Computed values

[AM05] Pt1 Se2, two-dimensional (2D) nanosheet: VBM depth below vacuum = 5.69 eV
[r2SCAN] Br1 Cl1 N2 Zr2, two-dimensional (2D) nanosheet (remark: doubtful): VBM depth below vacuum = 6.63 eV
[SCAN] Hf1 Pt1 S2 Se2, two-dimensional (2D) nanosheet (remark: doubtful): VBM depth below vacuum = 5.98 eV
[PBE] Mo2 S1 Se3, two-dimensional (2D) nanosheet, uniaxial strain of +2% in the sheet plane, transverse to the shortest primitive vector, no Poisson relaxation (remark: doubtful): VBM depth below vacuum = 5.38 eV
[PW91] Bi1 Cl4 Na1, two-dimensional (2D) nanosheet: VBM depth below vacuum = 7.65 eV
[PW91] Bi2 Ge1 Te4, two-dimensional (2D) nanosheet: VBM depth below vacuum = 5.18 eV
[vdW-DF-C09] Mo1 Se4 W1, two-dimensional (2D) nanosheet: VBM depth below vacuum = 5.50 eV
[r2SCAN] PbTaVS6, sheet: VBM depth below vacuum = 6.23 eV
[HSE06] Bi1 Cl3, two-dimensional (2D) nanosheet: VBM depth below vacuum = 8.51 eV
[PBEsol] Pt2 S2 Se4 Ti1, two-dimensional (2D) nanosheet, uniaxial ε = +2% along the shortest lattice translation (remark: doubtful): VBM depth below vacuum = 5.60 eV
[PBEsol+D3] BiTeI, sheet, +0.75% biaxial strain in its plane (remark: doubtful): VBM depth below vacuum = 5.60 eV
[LDA] Hf1 O2 S3 Se1 Zr1, two-dimensional (2D) nanosheet, -1% in-plane biaxial strain (remark: doubtful): VBM depth below vacuum = 5.13 eV